Simulation summary

mBEEF run on Au₂In₃Sn (R3m) (remark: doubtful: it includes the strain energy of another functional's geometry) finished: formation energy per atom = -0.35 eV atom⁻¹
AM05 run on InGaB₂P₄ (Amm2) finished: mean density of states in a window of roughly ±0.2 eV centred on EF = 0.017 states/eV per atom